Simulation summary

crystal & system & functional & remark & segregation energy from a substitutional site in bulk Mo (negative if bound) [eV] \\
\hline
Rh at the Σ13 symmetric tilt grain boundary of bcc Mo with boundary plane (431) and tilt axis [-111] & Mo substitutional site, 1.7 Å off the boundary plane, 1 solute/1.01 nm² & r2SCAN meta-GGA & this method missed its lab check & -0.65 \\